Simulation summary

ordered Cs₀.₅K₀.₅AlF₄ (#115), 1 + 1 superlattice by r²SCAN => directionally averaged hole effective mass (harmonic mean) 4.640 m0
ScInN2 (P3m1), 1 + 1 superlattice by r²SCAN (remark: doubtful) => directionally averaged hole effective mass (harmonic mean) 0.602 m0